Calculated properties

DLPNO-CCSD(T)/CBS//B3LYP-D4 plus ωB97M-V/SMD solvation gives Si–H bond cleavage in SiF₃-H by OH⁻ in aqueous solution (3 additional explicit water molecules, 1 M etchant, associative mechanism) (remark: this method missed its lab check; the change with temperature is unreliable) a log10 of the Eyring rate per bond in s⁻¹ (80 °C, 1 mol/L of etchant) of -3.8.
r²SCAN gives a defect pair of a nitrogen substitutional on carbon and nitrogen at an interstitial site (N_C–Nᵢ) in 4H-silicon carbide (4H polytype, charge 0, Cs symmetry, local vibrational mode: the 2nd highest of 5) a harmonic wavenumber of 1076 cm-1 and a harmonic wavenumber (¹⁵N in place of ¹⁴N at both of the defect's N) of 1049 cm-1.
r²SCAN gives an In atom (bonded to 6 O; to 5 O without the defect; 2.95 Å from the defect) at interstitial H (charge -1; as a hydroxyl; nearest metals Zn at 2.5 Å, Zn at 2.5 Å, Ga at 2.7 Å, In at 2.9 Å and Ga at 3.0 Å) in non-crystalline InGaZnO₄ (remark: not checked against measurements; a learned potential made the glass; it may ionize in a larger cell; metals trap two of the electrons, and in HSE06 such forms are almost never as stable as charge +1; without the cell's charged background, about 0.2 eV higher per unit of positive charge; with the core hole its sign may differ) an initial-state In 1s binding-energy shift (relative to its element's mean in the defect-free film) of 0.13 eV and an initial-state In 1s binding-energy shift (relative to the same atom without the defect) of -0.21 eV.
CCSD(T)//ωB97X-D3(BJ) gives PH(OH)⁺ formation from gas-phase PH₂(OH) (e⁻ + PH₂(OH) → PH(OH)⁺ + H + 2e⁻) (remark: not checked against measurements) a thermochemical threshold energy at 0 K of 11.54 eV.
r²SCAN+rVV10//rev-vdW-DF2 predicts that CCHO* dissociation to CCO* + H* at the (101̄1) surface of ruthenium (remark: not checked against measurements) has a reaction energy (each species adsorbed separately) of -0.29 eV.
r²SCAN with HSE06 band edges predicts that an arsenic substitutional on fluorine (AsF) in trigonal yttrium oxyfluoride (using elemental reference phases for the atomic chemical potentials) (remark: not checked against measurements) has a formation energy with Fermi level in mid gap of 10.65 eV and a most stable charge with Fermi level in mid gap of 1 e.
r²SCAN+rVV10 predicts that the reaction Hf(NMe2)4 → Hf(NMe2)3* + NMe2* (Hf(NMe2)4 = tetrakis(dimethylamido)hafnium) at a full inhibitor layer of trimethoxy(propyl)silane (bound by Si(nPr)(OMe)3 → SiC5H13O2* + CH2O* + ½ H2; 2.0 per nm²) on bare molybdenum(110) (supercell area of 1.54 nm²) (remark: not checked against measurements; the inhibitors move aside, over an unknown barrier) has a reaction energy (from the separated reactants to the adsorbed products) of -0.23 eV.
RPBE//rev-vdW-DF2 predicts that adsorbed MoF₄ on Si-terminated Mo₃Si(110) (remark: the same calculation in rev-vdW-DF2 missed its lab check; a bond is so stretched that an adsorbate may be little more than its pieces) has an adsorption energy (negative if bound) of -2.08 eV and a formation energy (against Mo(s), HF(g) and H2(g)) of -2.11 eV.
r²SCAN+rVV10 gives an unsupported 4-cation-layer HfO₂ (110) slab cleaved from the tetragonal P42/nmc phase (indexing cell: 3.6 × 3.6 × 5.2 Å, surface substitution: O → 2 F, count on each face: 2 per 26 Å² cell) (remark: not checked against measurements; the film left that phase as it relaxed, and what it became depends on the search) an effective coordination number in cation layer 1 (counted from the surface, mean of both faces) of 6.9 and an effective coordination number in cation layer 2 (counted from the surface, mean of both faces) of 6.8.
ωB97M(2)//PBE0-D3(BJ) gives the gas-phase reaction [RhCl(CO)2]2 → 2 RhCl(CO)2 (remark: not checked against measurements) a dissociation enthalpy at 298 K of 263.0 kJ/mol.
rev-vdW-DF2 predicts that COOH adsorbed on Pt(111) has a shortest bond from adsorbate O to surface Pt of 2.24 Å, a shortest bond from adsorbate C to surface Pt of 1.97 Å, a longest O-C bond length within the adsorbate of 1.33 Å and a O-H bond length within the adsorbate of 0.98 Å.
HSE06 on r²SCAN geometries predicts that a Ga atom (neighbours O at 1.82, 1.84 and 1.89 Å; nearest metal Ga at 2.88 Å; 1.65 Å from the defect) with the most spin in its sphere at an O vacancy (charge +1; the missing O was bonded to 1 In and 3 Ga; nearest metals Ga at 1.6 Å, Ga at 1.8 Å, Ga at 2.3 Å, In at 2.4 Å and Ga at 3.2 Å) in amorphous oxide with a metal composition of In:Ga:Zn = 1:3:2 (remark: not checked against measurements; a learned potential made the glass; this method's Ga and In couplings were 30 to 70% too small in two measured radicals; the isotropic part lacks core polarization; this form is never the stable one in HSE06) has an isotropic ⁶⁹Ga hyperfine coupling of 679 MHz, a principal ⁶⁹Ga hyperfine value (smallest in size) of 625 MHz, a principal ⁶⁹Ga hyperfine value (middle in size) of 633 MHz and a principal ⁶⁹Ga hyperfine value (largest in size) of 778 MHz.
HSE06 (partly with r²SCAN force constants) + T-matrix and Boltzmann transport gives Pt on Ga's site in beta-Ga2O3 (C2/m) (octahedral Ga site, charge +1, no free-carrier scattering, 1e20 defects/cm³) (remark: the same calculation in r2SCAN missed its lab check on dopants that give free carriers; the longest shear waves are probably too slow) a mean phonon-defect scattering rate from the mass change alone (1 THz) of 0.31 ns⁻¹.
rev-vdW-DF2 gives a cluster of 2 Ag atoms on the bare (0001) surface of α-Al₂O₃ (before reaction with the surface) (remark: the same calculation in r2SCAN+rVV10 missed its lab check; the flat form isn't level) an energy of the heaped or upright form less the flat-lying form of 0.59 eV.
scalar-relativistic ωB97M-V gives an isolated pair of neutral N and Se atoms (lowest electronic state found, relative to the separate atoms) (remark: not checked against measurements) an interaction energy (0.9 Å apart) of 62.38 eV, an interaction energy (1 Å apart) of 34.44 eV, an interaction energy (1.1 Å apart) of 17.37 eV, an interaction energy (1.2 Å apart) of 7.254 eV, an interaction energy (1.3 Å apart) of 1.478 eV and an interaction energy (1.4 Å apart) of -1.626 eV.
ωB97M-V with measured sublimation enthalpies and rev-vdW-DF2's formation energy of the solid gives the reaction NiCp(NO)(g) + 2/3 Si3H8(g) → NiSi2(s) + 1/3 CpH(g) + 2/3 C2H2(g) + HCN(g) + CO(g) + 3 H2(g) (remark: this method missed its lab check) a reaction enthalpy at 298 K of -2.05 eV.